Simulation summary

When a sheet of HfTiSnS6 (Cm) (1 layer) is calculated with LDA, the EA is 5.92 eV.